{"formula": "Au1 Pt2 Sr6 (11-20)", "sg": "P-31m", "case": "thickness t = 11.1 Å", "xc": "PBEsol", "work function [eV]": 2.6}
{"formula": "In4 Pd1 Pt2", "case": "thin (10-11)-oriented layer, around 7 Å in thickness, indices relative to the ordered structure's axes, outermost In exchanged for Al", "xc": "WC", "work function [eV]": 4.5}
{"formula": "Ni2 Sn1 Y2", "case": "thin (100)-oriented layer, around 7 Å in thickness, indices relative to the ordered structure's axes, outermost Ni exchanged for Pt", "xc": "vdW-DF-C09", "work function [eV]": 2.8}
{"formula": "Bi1 Ti3 (100)", "sg": "I4/mcm", "case": "thickness t = 10.7 Å", "xc": "PBEsol", "work function [eV]": 4.1}
{"formula": "Co2PtNi", "sg": "I4/mmm", "case": "(100) surface, 3.6 Å film", "xc": "HSE06", "remark": "doubtful: the cells may be in different spin or electronic states, so their differences needn't come from the stated change", "work function [eV]": 4.6}
{"formula": "aluminum antimonide (AlSb)", "sg": "Cm", "case": "(010) facet, thickness t = 8.0 Å", "xc": "HSE06", "work function [eV]": 4.5, "expt.": "AlSb (zincblende, F-43m): work function = 4.86 eV"}
{"formula": "Cr1 W2 (110)", "sg": "I4/mmm", "case": "thickness t = 10.8 Å", "xc": "HSEsol", "work function [eV]": 5.0}
{"formula": "Au2 Mo1 Pd2 (10-10)", "sg": "P-3m1", "case": "thickness t = 4.8 Å", "xc": "vdW-DF3-opt2", "work function [eV]": 5.2}